First-principles data

vdW-DF2 predicts that CaFAt [P4/nmm, No. 129] has a CBM effective mass of 0.25 m₀.
MS1 predicts that the (110) surface of MgSc2Fe [P4/mmm, No. 123] (4.4 Å film) has a DOS within ~0.2 eV of E_F of 1.079 states/eV per atom, a degree of spin polarisation around E_F of -17.39 % and a largest single-site spin moment (m_max) of 2.271 μ_B.
HSE03 predicts that the (11-20) surface of Cs5CuSb2 [R-3m, No. 166] (6.3 Å film) has a calculated smallest valence-to-conduction band gap at the same k-point of 0.428 eV.
DD-RSH-CAM gives Co substituting for vanadium (Co(V)) in zircon-type BVO (1 in 6) a total spin moment per cell of 4 μ_B and a largest single-site spin moment (m_max) of 3.455 μ_B.
WC predicts that the (100) surface of Ba2PtPd [P2_1/m, No. 11] (5.7 Å film) (remark: doubtful) has an electron work function of 0.35 eV.
MACE-MPA-0 (machine-learned potential) predicts that the (010) surface of CuHgO2 [C2/m, No. 12] (7.5 Å film) has an E_surf of 1.02 J/m².
r²SCAN gives Zr substituting for Zn (Zr(Zn)) in LN-type zinc metatitanate (1 in 8) an a of 5.131 angstrom, a cell parameter along the c axis of 13.77 angstrom, an avg. dopant–NN distance (6 neighbors) of 2.113 angstrom and a ΔV_atom/V_atom of 1.628 %.
r²SCAN predicts that the (11-20) surface of LaGa2Ge2 [P-3m1, No. 164] (8.8 Å film) has a calculated band-gap energy of 0.00 eV.
MACE-MPA-0 (machine-learned potential) predicts that Cu substituting for Ti (Cu(Ti)) in L12 titanium trialuminide [Pm-3m, No. 221] (1 in 8) has a substitution energy of 1.61 eV.
r²SCAN gives Na2RuF6 [P-31m] a largest single-site spin moment (m_max) of 1.330 μ_B.
GGA-PBEsol gives a neutral In vacancy defect (Vac(In)) in CuHg2InSe4 [Cm, No. 8] (32-atom cell, from the pure elements) a formation enthalpy of 2.46 eV.
rev-vdW-DF2 gives Pt4Pd5In4 [P-1, No. 2] a DOS within ~0.4 eV of E_F of 0.439 states/eV per atom.
PBEsol+DMFT gives CsFeS2O8 [P-3, No. 147] (remark: not the ground state) a largest local d moment surviving at long times in the paramagnet of 4.727 μ_B and a largest equal-time local magnetic moment of any d shell of 4.752 μ_B.
r²SCAN gives the (110) surface of TiAu2Cu [P4/mmm, No. 123] (8.4 Å film) a calculated band-gap energy of 0.00 eV.
SevenNet-l3i5 (machine-learned potential) predicts that the (010) surface of LaCo2Ga5 [Immm, No. 71] (13.7 Å film) has an E_surf of 1.03 J/m².
LDA gives the (101) surface of Rb2PoCl6 [I4/m] (6.0 Å film) (remark: doubtful: it includes the strain energy of another functional's geometry) an E_surf of 0.10 J/m².
BEEF-vdW predicts that the (100) surface of Ta2VRu5 [Pbam, No. 55] (8.0 Å film) has a DOS within ~0.2 eV of E_F of 0.880 states/eV per atom.
WC gives Nb2TaV2Al [C2/m, No. 12] a DOS within ~0.4 eV of E_F of 1.036 states/eV per atom.
HSE predicts that K2Pb2Ge2O7 [P-3, No. 147] has a calculated band-gap energy of 4.22 eV.
GGA-PBEsol predicts that the (110) surface of Ti4Pt5Zn [P4/mmm, No. 123] (7.9 Å film) has an electron work function of 4.51 eV.
PET-OMAD-S (machine-learned potential) gives neutral Se on the As site (Se(As)) in TlAsSe3 [P2_1, No. 4] (40-atom cell, from the pure elements) a formation enthalpy of 0.76 eV.
r²SCAN predicts that Au2Ag8Zn [C2/m, No. 12] has an atomic volume of 17.0 Å^3/atom.
optB88-vdW predicts that Pb substituting for Si (Pb(Si)) (site 5 of 5) in ordered Si0.5Ge0.1Sn0.4 [C2, No. 5] (1 in 15) (remark: doubtful: it includes the strain energy of another functional's geometry) has a substitution energy of 0.37 eV.
r²SCAN gives Bi substituting for Te (Bi(Te)) (site 2 of 3) in Ge7SSe3Te3 [Cm, No. 8] (1 in 12) a calculated largest E_g near the Fermi energy of 0.402 eV and a calculated energy gap between occupied and unoccupied states of 0.000 eV.